DFT results

ωB97M-V//ωB97X-D3(BJ) gives the gas-phase dissociative ionization e⁻ + BMe3(thf) → BMe3 + THF⁺ + 2 e⁻ (thf: tetrahydrofuran) (remark: not checked against measurements) a 0 K thermochemical threshold energy of 9.52 eV. optB88-vdW//rev-vdW-DF2 gives C2H5(ads) → CH3(ads) + CH2(ads) on Mo/Si-terminated t-MoSi2(110) (remark: not checked against measurements) a reaction energy for separately adsorbed reactants and products of 0.08 eV. BEEF-vdW on rev-vdW-DF2 geometries predicts that an ordered monolayer of the phosphonic acid C11H23O3P (R-PO(OH)2 → RPO3H* + H*, R = undec-10-enyl, H* on a surface anion) on bare monoclinic HfO2(001) substrate (surface density 3.79 molecules per nm², 1 in each cell) (remark: not checked against measurements; the surface may rebuild to a lower form; includes a rearrangement of the surface) has a grafting energy per molecule from the vapour onto the ungrafted surface (favourable when negative) of -3.19 eV. r2SCAN+rVV10//rev-vdW-DF2 predicts that adsorbed CH2OH on Ru(0001) with preadsorbed C2H5 at 5.9 per nm² (in-plane cell area 1.02 nm²) (remark: the same calculation in rev-vdW-DF2 missed its lab check on clean surfaces) has a formation energy relative to CH4(g), H2O(g) and H2(g) of 1.68 eV and a change in adsorbate binding energy from the clean surface (positive = weakened, negative = strengthened) of 0.94 eV. PBEsol (partly with r2SCAN force constants) + T-matrix and Boltzmann transport predicts that Ti on Al's site in AlSb (space group F-43m) (charge -1, 2 unpaired electrons, no free-carrier scattering) (remark: the same calculation in r2SCAN missed its lab check on dopants that give free carriers; the defect's scattering is probably a little low; leaves out scattering by the defect's spin or reorientation) has a defect density threshold for 10% suppression of κph at T = 300 K of 7.2e+18 cm⁻³ and a defect density threshold for 50% suppression of κph at T = 300 K of 1.2e+20 cm⁻³. LAK on r2SCAN geometries gives a Ga atom (bonded to 4 O; 3.23 Å from the defect) at an O vacancy holding two H (charge 0; as two H on metals; the missing O was bonded to 2 Ga and 2 Zn; nearest metals Zn at 1.7 Å, Ga at 2.0 Å, Ga at 2.2 Å, Zn at 2.4 Å and Zn at 3.5 Å) in amorphous Ga-Zn oxide (Ga:Zn = 2:1) (remark: such values missed their lab check; a learned potential made the glass) a ⁷¹Ga quadrupole coupling constant (C_Q) of 11.4 MHz. DFT (r2SCAN) gives La_Ti in TiC (space group #225) (rich limits from the elemental reference phases or the onset of spontaneous vacancy formation, neglecting secondary compound phases) (remark: not checked against measurements) a dissolution energy of La from bulk La (Ti-rich) of 6.21 eV and a dissolution energy of La from bulk La (C-rich) of 5.41 eV. r2SCAN with a full core hole gives an O atom (neighbours In at 2.12 Å (which has 4 O), In at 2.13 Å (4 O), In at 2.28 Å (6 O), In at 2.40 Å (6 O); 2.31 Å from the defect) at an O vacancy (charge +2; the missing O was bonded to 2 In and 2 Zn; nearest metals Zn at 2.1 Å, In at 2.2 Å, In at 2.4 Å, Zn at 3.1 Å and In at 3.8 Å) in amorphous InGaZnO_x (In/Ga/Zn molar ratio 3/1/1) (1 eV smearing, energy calibration from the experimental ZnO peak position) (remark: such values missed their lab check; a learned potential made the glass) a X-ray absorption onset E_onset at the O K edge (0.25 Mb criterion) of 531.14 eV, an E_centroid (O K-edge XAS, 528–548 eV) of 537.84 eV, a photon energy of the 1st of 3 absorption maxima at the oxygen K edge of 533.1 eV, an absorption peak position E_peak at the O K edge (peak 2 of 3) of 536.8 eV and an energy of the 3rd of 3 absorption maxima at the oxygen K edge of 538.5 eV. r2SCAN+rVV10//rev-vdW-DF2 gives H2O on Rh(211) in the presence of preadsorbed EtCp (1.7 ligands/nm²) (in-plane cell area 1.78 nm²) (remark: the same calculation in rev-vdW-DF2 missed its lab check on clean surfaces; the slab's lower magnetic state isn't used; the clean surface's cell may differ in width) a change in adsorbate binding energy from the clean surface (positive = weakened, negative = strengthened) of 0.06 eV. RPBE gives O migration along the Σ9 (221)[1-10] symmetrical tilt grain boundary in fcc Au (remark: the same calculation in r2SCAN missed its lab check) a solute segregation energy from the preferred site in bulk gold (negative for binding) of -0.30 eV. RPBE//rev-vdW-DF2 gives *MoOF4 → *MoOF3 + *F on Mo(110) predosed with oxygen to 10.7 atoms nm⁻² (in-plane cell area 1.12 nm²) (remark: the layer rearranges into a higher form than its reference, and a lower one may exist; the layer has a lower arrangement that the search missed) a reverse reaction barrier with respect to separately adsorbed products of 0.79 eV. PBEsol on HSE06 geometries predicts that substitutional chlorine on the carbon site complexed with substitutional vanadium on the silicon site in 4H-SiC (4H polytype, charge +3, spin 1/2, on the quasi-cubic site of C and the quasi-cubic site of Si, about Cs symmetry, nucleus: V with 4 C at 1.88 to 2.22 Å, 1 Cl at 2.47 Å and 3 Si at 2.57 to 2.62 Å, part of the defect and with the most spin) has a ∫(ρ↑ − ρ↓) dV over the atom's Voronoi cell of 0.823 electrons.